Calculated properties

At the MACE-MPA-0 (machine-learned potential) level, Mg3Y2P4 [P-43m] shows an atomic volume of 26.4 Å3/atom.

According to PBE, YGaN2 [P4/mmm] (at 3 GPa) (remark: doubtful) has an electronic DOS in a window of about ±0.2 eV centered on the Fermi energy of 0.134 states/eV per atom.

At the PBE level, Al4P3As [Amm2] shows an isotropic shear modulus μ (Hill approximation) of 45.25 GPa, a polycrystalline Young's modulus (Hill) of 113.9 GPa, a Hill-averaged Poisson ratio of 0.259, an empirically estimated Vickers hardness of 6.832 GPa and a longitudinal wave velocity of the polycrystalline aggregate of 7.225 km/s.

According to SevenNet-0 (machine-learned potential), AgNaO [P4/mmm] has a Debye temperature from elastic constants of 301.4 K.

At the PBEsol level, CaAg2GeO4 [I-42m] (uniaxial [100] strain of +1.6%) shows a lattice constant c of 9.771 Å, a calculated density of 5.412 g/cm3, an average nearest-neighbour interatomic distance of 1.965 Å, a minimum first-shell distance around Ge of 1.772 Å, a first-shell Ge bond distance (max.) of 1.772 Å and a strain averaged over the two transverse directions of -0.732 %.

According to PBE, ordered Sn0.5Si0.5HfO4 [Immm] (remark: doubtful: it includes the strain energy of another functional's geometry) has a heat of formation of -2.69 eV/atom.

At the PBE level, YGa2AlN4 [R3m] shows an atomic volume of 10.7 Å3/atom.

According to LDA, PtCoB2 [Pmn21] has an electronic DOS in a window of about ±0.2 eV centered on the Fermi energy of 0.402 states/eV per atom.

At the PBEsol level, Li2BaMgAsPO8 [P3] shows a lattice parameter a of 5.118 Å, a lattice constant c of 7.150 Å, a calculated density of 4.191 g/cm3 and an average nearest-neighbour interatomic distance of 1.796 Å.

According to MACE-MPA-0 (machine-learned potential), RuCo3Si4 [R3] (+3% biaxial strain in the (0001) plane, other dimensions held) has a strain energy E_s of 29.25 meV per atom and a direction-averaged in-plane stress σ_ip (positive for tension) of 12.39 GPa.

At the MACE-MPA-0 (machine-learned potential) level, YCrO3 [Pnma] (+1.2% shear strain between [100] and [001]) (remark: not the ground state) shows a strain energy E_s of 0.506 meV per atom and a shear stress τ of 1.180 GPa.

According to PBEsol, Nb8CN7 [C2/m] (+0.5% uniaxial strain along [100]) has an atomic volume of 10.5 Å3/atom.

At the PBEsol level, Cs2SrSiO4 [P-3m1] shows an atomic volume of 17.1 Å3/atom.

According to PBE, Zr2GaSi3 [C2/m] has a heat of formation of -0.64 eV/atom.

According to PET-OMat-S (machine-learned potential), TaMnGa2 [Cmmm] has an isotropic shear modulus μ (Hill approximation) of 48.81 GPa, a polycrystalline Young's modulus (Hill) of 129.2 GPa, a Hill-averaged Poisson ratio of 0.323, a longitudinal wave velocity of the polycrystalline aggregate of 4.317 km/s, a polycrystalline transverse sound velocity of 2.207 km/s and a Debye temperature from elastic constants of 294.9 K.

According to PBEsol, GaAlAsSb [R3m] (+2% uniaxial strain along [0001]) has a strain energy E_s of 3.355 meV per atom and a σ_uniaxial (tensile > 0) of 2.139 GPa.

At the PBEsol level, α-Al2O3 [R-3c] shows a computed minimum vertical band gap of 5.772 eV. As measured, Al2O3 (R-3c) has a band gap of 8.8 eV (α, direct).

At the PBE level, Cu3SiTe [Pmmm] shows a computed band gap of 0.00 eV.

According to PBEsol, PtAu [R-3m] (-1.6% biaxial strain in the (0001) plane) has an atomic volume of 15.9 Å3/atom.

According to SevenNet-l3i5 (machine-learned potential), Sc2GaN3 [P-3m1] (on the lattice of Sc2InN3) has an isotropic shear modulus μ (Hill approximation) of 40.46 GPa, a polycrystalline Young's modulus (Hill) of 110.7 GPa, a c11 of 270.1 GPa, a c12 of 99.20 GPa, a c13 of 51.45 GPa and a c33 of 312.6 GPa.

According to LDA, CdSnAs2 [R3m] has a heat of formation of -0.03 eV/atom. Measurements on CdSnAs2 (I-42d) find a formation enthalpy of -60.7 kJ/mol.

According to WC, Ti4C3N [R-3m] ((0001) biaxial strain, ε = -2.25%) has a computed band gap of 0.00 eV.

At the PBEsol level, Li2CaSiO4 [I-42m] (pressurized to 5 GPa) shows a computed band gap of 5.67 eV.

At the WC level, TlReS4 [I41/amd] (at 3 GPa) shows a computed band gap of 0.40 eV.